Simulation summary

Task: estimate the ωB97X-D3(BJ) result for gaseous Hf(NMe2)3(O2CH)⁺ (doublet, cation of: tris(dimethylamido)(formato)hafnium).
Answer: Hirshfeld atomic charge of Hf 0.76 e, min. Hirshfeld charge, single NMe2 ligand 0.01 e, most positive Hirshfeld fragment charge of a dimethylamido (NMe2) ligand 0.37 e, Hirshfeld fragment charge of the formate ligand -0.14 e, spin population (Hirshfeld) of the hafnium atom -0.01 and lowest Hirshfeld group spin population among the N(CH3)2 ligands 0.04

Task: estimate the GGA-PBEsol result for TaN in P-62m (ε-phase structure).
Answer: cell parameter a 5.182 Å and c-axis lattice parameter 2.896 Å
Experiment gives TaN (P-62m) a = 5.191, c = 2.906 Å (ε, hexagonal).

Task: estimate the optB88-vdW//rev-vdW-DF2 result for *Al(CH2CHCH2)I2 → *AlI2 + *CH2CHCH2 on the Al-terminated (10-11) facet of Ni2Al3 (remark: this method puts whole depositions too far uphill).
Answer: ΔE_r (each adsorbed species calculated separately) -0.11 eV

Task: estimate the HSE06 on r2SCAN+rVV10 geometries result for polar orthorhombic (Pca21) HfO2 with Tm on 6.25% of the cation sites and compensating vacancies on 1.56% of the O sites (stress-free, one quasi-random Hf30Tm2O63 cell, uniform polarization reversal through the tetragonal structure) (remark: not checked against measurements; the tetragonal structure is distorted).
Answer: ferroelectric switching energy barrier 60.6 meV per formula unit

Task: estimate the rev-vdW-DF2 result for SiH3N(CH3)2* on Co/Si-terminated CoSi(100) bearing 0.6 pre-adsorbed 1,4-diisopropyl-1,4-diazabutadiene (iPr-dad) molecules per nm² (1.56 nm² cell, iPr-dad: 1,4-diisopropyl-1,4-diazabutadiene) (remark: it may split as it lands).
Answer: shortest N–Si bond length between adsorbate and surface 1.99 Å, shortest Si–Co bond length between adsorbate and surface 2.21 Å, minimum Si-Si bond length between adsorbate and surface 2.74 Å, shortest H–Co bond length between adsorbate and surface 1.52 Å, carbon–nitrogen bond length in the adsorbate 1.48 Å and nitrogen–silicon bond length in the adsorbate 1.89 Å

Task: estimate the r2SCAN+rVV10 result for the Mo/o-Hf0.5Zr0.5O2/Mo stack in short circuit ((001)-oriented Pca2_1 film, (110)-oriented metal) (8 cation planes thick, ordered alloy, bcc Mo strained to fit the film, abrupt single-domain model, polarization counted from cubic fluorite, with Zn in place of all the outermost cations and 1 O removed for each outermost cation at its top interface, polarized away from the top interface, planes counted from the interface that the polarization points away from) (remark: not checked against measurements).
Answer: mean net Bader charge on the cations of cation layer 1 0.81 e, mean net Bader charge on the cations of cation layer 2 2.66 e, mean net Bader charge on the cations of cation layer 3 2.68 e, mean net Bader charge on the cations of cation layer 4 2.68 e, mean net Bader charge on the cations of cation layer 5 2.68 e and mean net Bader charge on the cations of cation layer 6 2.68 e

Task: estimate the r2SCAN ΔSCF on r2SCAN+rVV10 geometries result for a C atom (bonded to 2 H, C and Zn, and to Al of the surface; C-C 1.57 Å, C-Zn 1.96 Å, C-surface Al 2.20 Å) of intact adsorbed ZnEt2 on AlN(0001), with three F for every four top Al atoms (coverage 1.00 per nm²) (remark: its lab check passed, but had no case like this; the slab has an unscreened polarization field; the slab's own field lowers the top's lines by roughly 0.55 eV against the substrate's; at best metastable, as a reacted form is lower; a bond of the surface opens).
Answer: binding energy E_b of the carbon 1s level with respect to the vacuum level of the surface without adsorbates (calibrated to one measured line) 290.25 eV

Q: What does HISS give for O vacancy in amorphous In–Nb–O with a cation ratio In:Nb of 5:1 (remark: a learned potential made the glass; not checked against measurements)?
A: The SD over sites of the lowest one-hop vacancy diffusion barrier, charge state +2 is 0.42 eV.

Q: What does RPBE//rev-vdW-DF2 give for the elementary step CH3CH2I* → CH3CHI* + H* on F-covered Mo(110) with 10.7 preadsorbed F atoms per nm² (surface cell area 1.12 nm²) (remark: not checked against measurements; the layer rearranges into a higher form than its reference, and a lower one may exist; an adsorbed state may be short-lived; the layer has a lower arrangement that the search missed)?
A: The ΔE_r (each adsorbed species calculated separately) is 0.53 eV.

Q: What does rev-vdW-DF2 give for CHCHCCHCHCHCO* on Rh(100) (remark: this method missed its lab check)?
A: The formation energy w.r.t. CH4(g) + H2O(g) + H2(g) is 5.63 eV.

Task: estimate the HSE result for a gold interstitial (Au_i) in GaN (charge +2, spin 1/2, about Cs symmetry, nucleus: Ga with 4 N at 1.89 to 1.93 Å, 1.89 Å from the atom with the most spin, mean of 2 alike) (remark: the isotropic part lacks core polarization).
Answer: smallest-magnitude principal value of the ⁶⁹Ga hyperfine tensor -76.4 MHz, middle principal value of A(⁶⁹Ga) by magnitude -78.1 MHz and largest-magnitude principal value of the ⁶⁹Ga hyperfine tensor -79.7 MHz

Q: What does HSE give for an N vacancy with added S near the interface of Si3N4 on the polar faces of GaN (1.2 Å into the amorphous Si3N4 from interface 1, the Ga face, (0001), of GaN against Si3N4) (remark: one site in one model; shallow levels aren't counted)?
A: The thermodynamically stable charge state for all Fermi levels in the GaN gap is 1 e.

Q: What does r²SCAN give for calcium diffusion by exchange with a vacancy in TaC in Fm-3m, no. 225 (Ta sublattice, paired with V_Ta, rich limits at the elemental references or the onset of spontaneous vacancy formation, other compounds not considered) (remark: this method missed its lab check; a saddle isn't fully relaxed; diffusion in real samples may be far faster)?
A: The activation energy for diffusion including vacancy formation in the tantalum-rich limit is 8.16 eV and the activation energy for diffusion including vacancy formation in the carbon-rich limit is 7.53 eV.

Q: What does HSE give for F on O's site next to Hf on Si's site in alpha-quartz SiO2 in P3221 (charge 0, spin 1/2, about C1 symmetry, nucleus: O with 2 Si at 1.62 Å, 1.62 Å from the atom with the most spin, the higher in isotropic coupling's size of 2 such) (remark: this charge is never the stable one)?
A: The ¹⁷O HFC principal value A_ii (lowest in magnitude) is -50.4 MHz, the oxygen-17 hyperfine interaction tensor eigenvalue with the middle absolute value is -51.5 MHz, the largest-magnitude principal value of the ¹⁷O hyperfine tensor is -102 MHz and the core spin-polarisation contribution to A_iso(¹⁷O) is 12.8 MHz.

Task: estimate the RPBE//rev-vdW-DF2 result for the reaction SiH3N(CH3)2* → N(CH3)2* + SiH3* on Ni-terminated δ-Ni2Si(100) (axes b < a < c) precovered with 13.4 Si per nm² (1.05 nm² cell) (remark: the surface itself rearranges).
Answer: transition-state level on the energy profile, with the gas-phase reactant as zero 0.64 eV

Q: What does DD-r2SCAN give for an oxygen vacancy neighboring silicon on the germanium site (V_O–Si_Ge) in rutile GeO2 in P42/mnm, no. 136 (ground-state structure at each charge state q) (remark: not checked against measurements)?
A: The relaxation volume ΔV_rel of the +2 charge state, Fermi energy at the valence band edge is -0.6 Å^3, the Ω_rel for q = +2 with E_F at the conduction-band minimum is 16.1 Å^3, the slope of defect formation energy vs. (001) biaxial tensile strain, charge state +2, Fermi level at VBM is -2 meV/% and the strain derivative of the defect formation energy under uniaxial tension along [100], charge state +2, Fermi level at the VBM is 0 meV/%.

Q: What does rev-vdW-DF2 give for gaseous Al2(C17H32N3)2(OMe)2(Me)2 in the saturated vapor over solid Al2(C17H32N3)2(OMe)2(Me)2 (C17H32N3 has SMILES CCN(CC)C(=NC1CCCCC1)[N-]C1CCCCC1) (molecular crystal, SG C2/c, 2 f.u./primitive cell) (remark: this method missed its lab check on differences between like compounds; melting and decomposition are ignored; this method overstates metal-organics' vapor pressures, on average over tenfold; this functional's sublimation energies depend on the pseudopotentials)?
A: The molar fraction at a saturation vapour pressure of 1 Torr is 0.0024.

Q: What does optB86b-vdW give for MoSe2 with 4 layers in the bottom-to-top sequence AbA, CaC, AcA, CbC (stacking order: bottom → top, anions: uppercase) (remark: not checked against measurements; sensitive to the choice of valence shells)?
A: The binding energy per interface between layers is 25.09 meV Å⁻².

Task: estimate the HSE06-D3(BJ)//r2SCAN+rVV10 with a ωB97M-V cluster correction result for the etch step (*Ge)2(*GeH)Ge• + HCl(g) → (*Ge)2(*GeH)GeCl + H(g) (the dangling bond taking Cl from HCl) on hydrogen-passivated Ge(100)-2×1 surface with one hydrogen atom on each dimer atom (1.28 nm² surface cell) (remark: r2SCAN+rVV10 missed its lab check on barriers; semilocal DFT tends to lower or remove radicals' barriers).
Answer: E_a (from the adsorbed state) 1.30 eV, E_TS (relative to separated reactants) 1.09 eV, reverse barrier height measured from the adsorbed product state 0.22 eV and maximum energy increase from any state to any later state along the reaction path, counting desorption 1.30 eV

Q: What does r²SCAN give for AlTi in P4/mmm, no. 123 (L1₀, (001)[110] shear, other stresses relaxed) (remark: run without spin, though a magnetic state lies lower at the highest stress; past the first instability in r2SCAN)?
A: The Cauchy shear stress at 21% shear strain is 17.7 GPa, the Cauchy shear stress at 24.5% shear strain is 17.9 GPa and the Cauchy shear stress at 28% shear strain is 17.5 GPa.

Q: What does r²SCAN give for phosphorus on the tellurium site neighboring arsenic on the tellurium site (P_Te–As_Te) in CdTe (charge +1, Cs symmetry, local vibrational mode: the 4th highest of 4, mostly of atoms other than the defect's P)?
A: The mode kinetic energy fraction on As at 2.31 Å from the defect's P is 0.69, the normalised kinetic energy distribution (KED) weight of the Cd atom contributing more to the mode out of 2 nearby is 0.11, the fraction of the mode's kinetic energy on a nearby Cd atom (smaller contribution of 2 such atoms) is 0.11 and the fraction of the mode's kinetic energy localized on the defect's P atom is 0.02.

Q: What does PBEsol on HSE06 geometries give for a fluorine interstitial neighboring chlorine on the carbon site (F_i–Cl_C) in 4H-SiC (4H polytype, charge +1, spin 1/2, on the hexagonal site of C, about C1 symmetry, nucleus: Si with 4 C at 1.87 to 1.90 Å, 3.15 Å from the atom with the most spin) (remark: the isotropic part lacks core polarization)?
A: The ²⁹Si isotropic hyperfine coupling constant is -28.0 MHz and the ²⁹Si anisotropic HFCC A_aniso (A∥ = A_iso + 2A_aniso) is -1.14 MHz.

Task: estimate the B2GP-PLYP-D3(BJ)//ωB97X-D3(BJ) result for the gas-phase dissociation Mg(EtCp)F → MgF + EtCp (remark: not checked against measurements).
Answer: bond dissociation energy D_0 3.46 eV

Task: estimate the TASK result for an As vacancy near the interface of pseudomorphic Al0.25Ga0.75As on GaAs(001) (6.4 Å into the GaAs from interface 1, at a site bonded to 4 Ga) (remark: one site in one model; a metastable level in HSE06; the same calculation in HSE06 missed its lab check).
Answer: E(+1/0) − E_V, with E_V of GaAs 0.68 eV and E(0/-1) − E_V, with E_V of GaAs 0.58 eV

Q: What does HSE give for manganese on the barium site (Mn_Ba) in rhombohedral TiBaO3 (remark: less sure for a partly filled d or f shell; the host's gap is unsure; this method missed its lab check)?
A: The trap level E_t − E_v (+/0) is 2.44 eV, the trap depth E_c − E_t (+/0) is 1.72 eV, the trap level E_t − E_v (0/−) is 3.71 eV and the trap depth E_c − E_t (0/−) is 0.45 eV.

Task: estimate the DD-PBE0 on HSE06 geometries result for Sn on Hf's site next to interstitial O in monoclinic HfO2 in P21/c (charge -1, spin 1/2, about C1 symmetry, nucleus: O with 3 Hf at 2.04 to 2.14 Å, 2.5 Å from the atom with the most spin) (remark: this charge is never the stable one).
Answer: a_iso(¹⁷O) -8.53 MHz, ¹⁷O dipolar hyperfine coupling T (A∥ = a_iso + 2T) -6.35 MHz, eQV_zz/h at the ¹⁷O nucleus 1.01 MHz and ∫(ρ↑ − ρ↓) dV over the atom's Voronoi cell 0.035 electrons

Task: estimate the ωB97M(2) with measured sublimation enthalpies and rev-vdW-DF2's formation energy of the solid result for the reaction NiCp(NO)(g) + 1/2 Si2H6(g) → NiSi(s) + 4/5 CpH(g) + CO(g) + 1/10 H2(g) + NH3(g) (remark: the same calculation in ωB97M-V missed its lab check).
Answer: Δ_rH(298 K) -2.89 eV

Task: estimate the r2SCAN+rVV10 result for the reaction O-Sn(tBu)(NMe2)2* + H2O → O-Sn(tBu)(NMe2)(OH)* + HNMe2 (co-reactant's ligand exchange; following O-H* + Sn(tBu)(NMe2)3 → O-Sn(tBu)(NMe2)2* + HNMe2; the grafted Sn is bonded to one O and one OH of the surface) on hydroxylated (010) surface of β-Ga2O3 with terminal and bridging OH densities of 5.8 and 5.8 nm⁻², respectively (1.37 nm² surface cell).
Answer: lower bound on ν‡ (imaginary mode, absolute value) 964 1/cm

Task: estimate the HSE06 ΔSCF result for an O atom (bonded to 1 Si at 1.63 Å and 2 Al at 1.84 to 2.15 Å; 2.7 Å from the defect's centre; 0.3 Å into the amorphous SiO2 from the interface) at an O vacancy with added 2 H (charge 0; 1.3 Å into the amorphous Al2O3 from the interface) in a stack of amorphous Al2O3/amorphous SiO2 heterostructure (remark: atoms' shifts narrowly missed their lab check; one small model of the interface; includes this model's interface dipole).
Answer: O 1s core-level shift with respect to the mean binding energy in the interior of a-Al2O3 without the defect 0.02 eV

Q: What does r2SCAN+rVV10 + harmonic transition-state theory on rescaled r2SCAN geometries and vibrations give for sulfur diffusing interstitially in WSi2 in I4/mmm, no. 139 (highest-D direction, (001) in-plane) (remark: not checked against measurements; most of the impurity would be trapped at vacancies, so a measured diffusivity would be lower)?
A: The log10 diffusivity (m²/s, T = 100 °C) is -20.4, the log10 diffusivity (m²/s, T = 400 °C) is -14.1, the log10 diffusivity (m²/s, T = 800 °C) is -11.3, the Arrhenius activation energy E_a of diffusion at 400 °C is 1.03 eV and the log10 D_0 (D_0 in m²/s, T = 400 °C) is -6.4.

Q: What does r²SCAN give for an O atom (of a hydroxyl; neighbours Ga at 1.94 Å (which has 4 O), Zn at 2.03 Å (4 O), Zn at 2.28 Å (5 O); H at 0.986 Å; 0.99 Å from the defect) at interstitial H (charge -1; as a hydroxyl; nearest metals Zn at 2.4 Å, Ga at 2.4 Å, Zn at 2.4 Å, Zn at 2.7 Å and Ga at 3.1 Å) in amorphous In-Ga-Zn oxide (In:Ga:Zn = 2:1:3) (remark: not checked against measurements; a learned potential made the glass; it may ionize in a larger cell; metals trap two of the electrons, and in HSE06 such forms are almost never as stable as charge +1; without the cell's charged background, about 0.2 eV higher per unit of positive charge; with the core hole its sign may differ)?
A: The initial-state O 1s core-level binding energy shift relative to the O average in the defect-free film is 1.10 eV and the initial-state chemical shift of the O 1s XPS binding energy from the same atom's defect-free value is 1.09 eV.

Task: estimate the HSE06 on r2SCAN geometries result for the O PKA in ZnGaInO4 (layered Ga/Zn-ordered structure (b < a < c), PKA bonded to 1 Ga and 3 In, 182-atom supercell at 0 K, recoil along [-0.93 1 -0.13], 51° from aiming at a bonded neighbour, passing 0.7 Å from the O atom 3.3 Å ahead, one trajectory after a 20.6 eV recoil) (remark: not checked against measurements; may be off, as a trajectory didn't conserve energy well).
Answer: trajectory maximum of E_pot − E_pot(perfect crystal) 15.97 eV